Calculated properties

DFT (r2SCAN) predicts that RbZn(HSeO3)2Cl (P2/c) (remark: without LO-TO splitting) has a highest Γ-point phonon frequency of 3101 cm⁻¹. r²SCAN + spin-orbit coupling gives D024 Pd3Hf (No. 194) (remark: The undoped crystal's own electrons and holes change the coefficient by 10 μV/K or more up to 10²¹ per cm³ at 300 K, up to 10²¹ at 600 K and up to 10²¹ at 900 K, and the second set's often at heavier doping and lower temperature too. Those values hang on the overlap, and on giving electrons and holes the same relaxation time. HSE06 gives these bands no gap) a S (undoped, 300 K) of 2 μV/K, a S (undoped, 600 K) of 4 μV/K and a S (undoped, 900 K) of 7 μV/K.